| crystal | case | theory | remark | result |
|---|---|---|---|---|
| a-In-Zn-O (cation ratio In:Zn = 1:3) | Zn atom (bonded to 4 O; 3.07 Å from the defect) at an O vacancy holding one H (charge -1; as H on metal; the missing O was bonded to 1 In and 3 Zn; nearest metals Zn at 1.5 Å, Zn at 1.9 Å, In at 2.2 Å, Zn at 2.7 Å and Zn at 2.9 Å) | LAK on r2SCAN geometries | such values missed their lab check; a learned potential made the glass; it may ionize in a larger cell; metals trap two of the electrons, and in HSE06 such forms are almost never as stable as charge +1 | zinc-67 quadrupolar coupling C_Q 16.9 MHz |
| a-Ga-Zn-O (cation ratio Ga:Zn = 1:5) | Zn atom (bonded to 4 O; 3.61 Å from the defect) (the higher in coupling of 2 such) at an O vacancy holding one H (charge -1; as H on metal; the missing O was bonded to 4 Zn; nearest metals Zn at 1.9 Å, Zn at 2.0 Å, Zn at 2.1 Å, Zn at 2.2 Å and Zn at 3.4 Å) | LAK on r2SCAN geometries | such values missed their lab check; a learned potential made the glass; it may ionize in a larger cell; metals trap two of the electrons, and in HSE06 such forms are almost never as stable as charge +1 | zinc-67 quadrupolar coupling C_Q 26.2 MHz |
| amorphous Ga-Zn oxide (Ga:Zn = 1:1) | Zn atom (bonded to 5 O; 3.99 Å from the defect) at an O vacancy with one H 4.0 Å away (charge -1; as H on metal; the missing O was bonded to 2 Ga and 2 Zn; the metals nearest to the vacant site are Ga at 1.3 Å, Zn at 1.8 Å, Zn at 2.1 Å, Zn at 3.2 Å and Zn at 3.4 Å) | r2SCAN | such values missed their lab check; a learned potential made the glass; metals trap two of the electrons | zinc-67 quadrupolar coupling C_Q 15.4 MHz; electric field gradient asymmetry parameter 0.39 |
| amorphous In-Zn oxide (In:Zn = 1:2) | Zn atom (neighbours O at 1.85, 1.89 and 1.98 Å; nearest metal Zn at 2.91 Å; 2.8 Å from the defect) at interstitial H (charge +1; as a hydroxyl; nearest metals Zn at 2.3 Å, In at 2.7 Å, Zn at 2.8 Å, In at 2.9 Å and Zn at 3.0 Å) | r2SCAN | such values missed their lab check; a learned potential made the glass; includes a lasting rearrangement of the glass | zinc-67 quadrupolar coupling C_Q 51.7 MHz; electric field gradient asymmetry parameter 0.47 |
| a-Ga-Zn-O (cation ratio Ga:Zn = 1:2) | Zn atom (bonded to 4 O; 3.86 Å from the defect) at interstitial H (charge +1; as a hydroxyl; nearest metals Zn at 2.4 Å, Ga at 2.4 Å, Zn at 2.5 Å, Zn at 2.7 Å and Ga at 2.9 Å) | LAK on r2SCAN geometries | such values missed their lab check; a learned potential made the glass; the sign means little, as η is near 1 | zinc-67 quadrupolar coupling C_Q 18.2 MHz |
| amorphous In-Zn oxide (In:Zn = 1:5) | Zn atom (bonded to 4 O; 3.29 Å from the defect) at an O vacancy holding one H (charge +1; as H on metal; the missing O was bonded to 1 In and 3 Zn; nearest metals Zn at 2.1 Å, Zn at 2.2 Å, Zn at 2.4 Å, In at 2.4 Å and Zn at 3.1 Å) | LAK on r2SCAN geometries | such values missed their lab check; a learned potential made the glass | zinc-67 quadrupolar coupling C_Q 12.7 MHz |
| a-In-Zn-O (cation ratio In:Zn = 2:1) | Zn atom (bonded to 4 O; 3.89 Å from the defect) at an O vacancy (charge +2; the missing O was bonded to 3 In and 1 Zn; nearest metals In at 2.3 Å, In at 2.5 Å, In at 2.6 Å, In at 2.8 Å and Zn at 2.9 Å) | HSE06 on r2SCAN geometries | such values missed their lab check; a learned potential made the glass; includes a lasting rearrangement of the glass | zinc-67 quadrupolar coupling C_Q 46.6 MHz |
| amorphous InGaZnO4 | Zn atom (bonded to 4 O; 3.71 Å from the defect) at an O vacancy holding one H (charge -1; as H on metal; the missing O was bonded to 3 In and 1 Zn; nearest metals In at 2.1 Å, In at 2.1 Å, In at 2.4 Å, Zn at 2.4 Å and Zn at 3.0 Å) | HSE06 on r2SCAN geometries | such values missed their lab check; a learned potential made the glass; it may ionize in a larger cell; metals trap two of the electrons, and in HSE06 such forms are almost never as stable as charge +1 | zinc-67 quadrupolar coupling C_Q 23.7 MHz |
| amorphous mixed oxide of indium, gallium and zinc in the atomic proportions 2:1:3 | Zn atom (bonded to 4 O; 3.55 Å from the defect) at an O vacancy holding one H (charge +1; as H on metal; the missing O was bonded to 3 In; nearest metals In at 2.1 Å, In at 2.2 Å, In at 2.6 Å, Ga at 2.7 Å and Ga at 3.2 Å) | r2SCAN | such values missed their lab check; a learned potential made the glass | zinc-67 quadrupolar coupling C_Q 26.8 MHz; electric field gradient asymmetry parameter 0.71 |
| a-Ga-Zn-O (cation ratio Ga:Zn = 5:1) | Zn atom (bonded to 5 O; to 4 O without the defect; 3.19 Å from the defect) at interstitial H (charge -1; as a hydroxyl; nearest metals Ga at 2.3 Å, Zn at 2.4 Å, Ga at 2.6 Å, Ga at 3.1 Å and Zn at 3.2 Å) | LAK on r2SCAN geometries | such values missed their lab check; a learned potential made the glass; metals trap two of the electrons | zinc-67 quadrupolar coupling C_Q 13.7 MHz |